Simulation summary

compound, symmetry, case, functional, remark, result
the aqueous cleavage of the Hf-O bond of Hf(OH)3-OTi(OH)3 (a cluster model of doped or mixed HfO2) by H2O2 (keeping its O-O bond), -, "3 further explicit waters, etchant at 1 mol/L, a path on which the metal first binds the new group", ωB97M-V/SMD//B3LYP-D4, "this method missed its lab check; includes the metal's uptake of water; the metal may hold too few waters; forms with a further bridge, which can be much lower, were left out", electronic energy of the product complex relative to the separated reactants -85.1 kJ/mol
O⁻ + BI⁺ ion-pair channel of gas-phase BOI under electron impact, -, -, r2SCAN-D4//ωB97X-D3(BJ), not checked against measurements, thermochemical threshold energy at 0 K 16.05 eV
the aqueous equilibrium C4H14N3⁺ ⇌ C4H13N3 + H⁺, -, "ligand, in any protonation state: diethylenetriamine", r2SCAN-D4/SMD//B3LYP-D4 with no outer waters and a literature proton hydration energy, the same calculation in ωB97M-V/SMD missed its lab check; the method's mean absolute error on like measurements is 3.4 log units, pKa at 25 °C 11.7
outward hopping of H atoms at the stepped (10-15) facet of Ru, -, "1.0 H atoms/nm², from the most stable subsurface site within 2.15 Å of the surface to the most stable surface site, tunneling neglected", BEEF-vdW + harmonic transition-state theory on rescaled rev-vdW-DF2 geometries and vibrations, -, log10 of the rate constant in s⁻¹ (200 °C) 9.7; log10 of the rate constant in s⁻¹ (300 °C) 10.3; log10 of the rate constant in s⁻¹ (400 °C) 10.7
Si_i (intralayer) in free-standing monolayer 2H-WS2, -, -, DFT-HSE06, the same atoms are lower as another defect; not checked against measurements, binding energy of the free neutral atom to the sheet (positive if bound) -0.60 eV
Pt5Bi8I3, C2/m, "r2SCAN structure, axes b < c < a", r2SCAN + Boltzmann transport with a constant mean free path, "this method missed its lab check; without dispersion, so weakly bound layers or chains may lie too far apart; so anisotropic that a polycrystal's value can lie far from the mean", apparent carrier density from the size of the mean Hall coefficient at 295 K 0.292 ×10²² cm⁻³; Hall mobility at 295 K per nm of mean free path 4.20 cm²/(V s)
the gas-phase reaction YCl2(NEtMe) → YCl2 + NEtMe, -, -, a collision-limit estimate on ωB97M-V//PBE0-D3(BJ), not checked against measurements, log10 of an upper bound on the high-pressure rate constant in s⁻¹ (200 °C) -21.4; log10 of an upper bound on the high-pressure rate constant in s⁻¹ (300 °C) -14.2; log10 of an upper bound on the high-pressure rate constant in s⁻¹ (400 °C) -9.2
"F-covered Al(100) at a coverage of 9.4 F atoms/nm², starting from the clean surface", -, "reaction F(g) → F(surface), cell area 1.27 nm²", RPBE//r2SCAN+rVV10, "r2SCAN+rVV10 missed its lab check; a rebuilt layer, which a real surface needn't reach", mean reaction energy (from zero up to this coverage) -5.19 eV